DFT results

Formula	Space group	System	Theory	Remark	Result	measured
InAl2N3	P3m1	-	PBEsol	-	cell length a 3.243 Å; cell parameter along the c axis 15.89 Å	-
Mo2WO9	P-3m1	-	PBE	doubtful: the cell and its end members may not have kept one structure	ΔE_mix vs. Pm-3m WO3 and Pm-3m MoO3 2.536 meV per atom	-
Hf2ZrTi2N5	I4/mmm	(110) surface, 4.4 Å film	PW91	doubtful: it includes the strain energy of another functional's geometry	surface energy γ 1.45 J m⁻²	-
HfO2	P42/nmc	(100) surface, 8.8 Å film	LDA	-	computed bandgap 3.26 eV	bulk HfO2 (amorphous): band gap 5.7 eV (electron energy loss spectroscopy)
ZnCr2O2Se2	Cm	neutral Se vacancy (site 1 of 3), 28-atom cell	r2SCAN+rVV10	-	net μ_spin per cell 26 μB; largest on-site spin moment 2.969 μB	-
Al2CS	R3m	-	r2SCAN	-	E_form -0.62 eV atom⁻¹	-
BiSbSTe2	-	two-dimensional crystal	PBE+D3(BJ)	doubtful: it includes the strain energy of another functional's geometry	E_form -0.19 eV atom⁻¹	-
marcasite-type RuSb2	Pnnm	(010) surface, slab thickness = 6.7 Å	PBE	doubtful: it includes the strain energy of another functional's geometry	surface energy γ 1.11 J m⁻²	-
BaAlSi	P-6m2	-	PBE	-	density of states N(E) averaged over approximately EF ± 0.4 eV 0.529 states/eV per atom	-
ordered Ge0.25Si0.75	P2/m	(001) surface, 20.1-Å-thick slab passivated with hydrogen	r2SCAN	doubtful: it includes the strain energy of another functional's geometry	γ (relative to bulk and molecular H2) 0.262 J m⁻²	-
wurtzite AlN	P6_3mc	(10-10) surface, slab thickness = 5.4 Å	PBE+D3	doubtful: it includes the strain energy of another functional's geometry	surface energy γ 2.30 J m⁻²	-
PtCu3Al8	C222	neutral vacancy on the aluminum sublattice (V_Al) (next to 11 Al, 2 Cu and 2 Pt), 36-atom simulation cell	RPBE	-	density of states N(E) averaged over approximately EF ± 0.4 eV 0.376 states/eV per atom	-
CdHgZn2Se4	Pm	-	MACE-MPA-0+D3(BJ) (machine-learned potential)	-	E_form -0.51 eV atom⁻¹	-
YPdGe	F-43m	(110) surface, slab thickness = 9.1 Å	r2SCAN	-	work function 3.20 eV	-
TiNbSi4	F222	-	PET-OMAD-S (machine-learned potential)	without LO-TO splitting	highest-frequency Γ mode without LO–TO splitting 410 cm-1	-
TiSnSeS3	-	two-dimensional crystal	PBE	-	mean NN distance 2.488 Å; thickness t measured between outermost atomic centres 3.035 Å; cell length a 3.552 Å; b 6.409 Å; average distance between S and its 3 nearest neighbours 2.528 Å; average distance between Se and its 3 nearest neighbours 2.678 Å	-
BaNbO3	P6_3/mmc	neutral vacancy on the barium sublattice (V_Ba) (site 1 of 2), 30-site supercell, all Δμ = 0 relative to the elemental phases	LDA	doubtful	energy of formation 3.85 eV	-
TaTi3O8	Pmmm	-	MACE-MPA-0 (machine-learned potential)	-	E_form -3.11 eV atom⁻¹	-
PdNi	R-3m	(11-20) surface, 8.0 Å film	PBEsol	-	surface energy γ 2.07 J m⁻²	-
Ga4In4AsP3Sb4	P3m1	-	LDA	doubtful: it includes the strain energy of another functional's geometry	E_form -0.14 eV atom⁻¹	-
Al3BiO6	R3	-	PBEsol	-	V/N 10.0 A^3/atom	-
W2SSe3	C2/m	sheet, 2 layers	LDA	-	VBM depth below vacuum 5.65 eV	-
Al3GaPN3	P6_3mc	-	PET-MAD-S 1.6+D3(BJ) (machine-learned potential)	-	V/N 12.6 A^3/atom	-
AlB2N3	Cc	(010) surface, slab thickness = 8.0 Å	HSE06@PBE	-	VBM depth below vacuum 6.13 eV	-